Simulation summary

Calculations on crystalline Mo3TiC4/a-ZrO2, with 7 interfacial O atoms per nm² with r²SCAN (remark: a learned potential made the glass) yield a vacuum work function of the electrode cleaved from the insulator of 5.833 eV.

Calculations on largely disordered RuZr on amorphous HfO2 with 7 O/nm² between them with r²SCAN (remark: a learned potential made the glass) yield a vacuum work function of the electrode cleaved from the insulator of 3.894 eV.

Calculations on CrRu/a-ZrO2 with r²SCAN (remark: a learned potential made the glass) yield a vacuum work function of the electrode cleaved from the insulator of 4.214 eV and an unrelaxed work of separation of 2.684 J/m2.

Calculations on crystalline AlHf/a-Al2O3 with r²SCAN (remark: a learned potential made the glass) yield a vacuum work function of the electrode cleaved from the insulator of 3.788 eV and an unrelaxed work of separation of 2.808 J/m2.

Calculations on W3Au on amorphous Al2O3 with r²SCAN (remark: a learned potential made the glass) yield a vacuum work function of the electrode cleaved from the insulator of 4.449 eV and an unrelaxed work of separation of 1.417 J/m2.

With r²SCAN, we obtain for Sc3Tl on amorphous HfSiO4 (remark: a learned potential made the glass) a vacuum work function of the electrode cleaved from the insulator of 3.013 eV and an unrelaxed work of separation of 3.153 J/m2.

With r²SCAN, we obtain for largely disordered IrPb on amorphous HfO2 with 4.5 O/nm² between them (remark: a learned potential made the glass) a vacuum work function of the electrode cleaved from the insulator of 4.484 eV.

Calculations on crystalline NbYN2/a-Al2O3 with r²SCAN (remark: a learned potential made the glass) yield a vacuum work function of the electrode cleaved from the insulator of 2.414 eV and an unrelaxed work of separation of 1.722 J/m2.

With r²SCAN, we obtain for crystalline VWN2/a-HfSiO4, with 4.5 interfacial O atoms per nm² (remark: a learned potential made the glass) a vacuum work function of the electrode cleaved from the insulator of 5.590 eV.

Calculations on Ga3Zr on amorphous HfO2 with r²SCAN (remark: a learned potential made the glass) yield a vacuum work function of the electrode cleaved from the insulator of 4.057 eV and an unrelaxed work of separation of 1.111 J/m2.

With r²SCAN, we obtain for largely disordered Mo3Ca/a-Al2O3, with 7 interfacial O atoms per nm² (remark: a learned potential made the glass) a vacuum work function of the electrode cleaved from the insulator of 3.088 eV.

Calculations on crystalline Mo3ScN4/a-HfO2, with 2 interfacial O atoms per nm² with r²SCAN (remark: a learned potential made the glass) yield a vacuum work function of the electrode cleaved from the insulator of 4.631 eV and an unrelaxed work of separation of 3.299 J/m2.

Calculations on crystalline Ta3ScN4/a-HfO2, with 7 interfacial O atoms per nm² with r²SCAN (remark: a learned potential made the glass) yield a vacuum work function of the electrode cleaved from the insulator of 5.245 eV.

Calculations on crystalline Hf3YN4 on amorphous Al2O3 with r²SCAN (remark: a learned potential made the glass) yield a vacuum work function of the electrode cleaved from the insulator of 3.582 eV and an unrelaxed work of separation of 1.967 J/m2.

With r²SCAN, we obtain for Ba3Ir/a-ZrO2 (remark: a learned potential made the glass) a vacuum work function of the electrode cleaved from the insulator of 2.330 eV.

With r²SCAN, we obtain for Zr3Pt on amorphous ZrO2 (remark: a learned potential made the glass) a vacuum work function of the electrode cleaved from the insulator of 3.415 eV and an unrelaxed work of separation of 4.097 J/m2.

With r²SCAN, we obtain for crystalline MoPt on amorphous Al2O3 with 7 O/nm² between them (remark: a learned potential made the glass) a vacuum work function of the electrode cleaved from the insulator of 5.728 eV and an unrelaxed work of separation of 2.056 J/m2.

With r²SCAN, we obtain for LaSr/a-HfO2 (remark: a learned potential made the glass) a vacuum work function of the electrode cleaved from the insulator of 2.627 eV.

Calculations on Ti3Rh/a-Al2O3 with r²SCAN (remark: a learned potential made the glass) yield a vacuum work function of the electrode cleaved from the insulator of 3.591 eV and an unrelaxed work of separation of 3.463 J/m2.

Calculations on crystalline TiWN2/a-HfO2, with 7 interfacial O atoms per nm² with r²SCAN (remark: a learned potential made the glass) yield a vacuum work function of the electrode cleaved from the insulator of 6.257 eV.

With r²SCAN, we obtain for Sc3Sr/a-HfO2 (remark: a learned potential made the glass) a vacuum work function of the electrode cleaved from the insulator of 2.846 eV and an unrelaxed work of separation of 3.546 J/m2.

Calculations on crystalline Ti3HfN4/a-Al2O3 with r²SCAN (remark: a learned potential made the glass) yield a vacuum work function of the electrode cleaved from the insulator of 2.587 eV and an unrelaxed work of separation of 1.311 J/m2.

With r²SCAN, we obtain for Pd3Hf on amorphous Al2O3 (remark: a learned potential made the glass) a vacuum work function of the electrode cleaved from the insulator of 4.248 eV and an unrelaxed work of separation of 1.521 J/m2.

With r²SCAN, we obtain for crystalline W3Pt/a-ZrO2, with 4.5 interfacial O atoms per nm² (remark: a learned potential made the glass) a vacuum work function of the electrode cleaved from the insulator of 5.813 eV and an unrelaxed work of separation of 3.584 J/m2.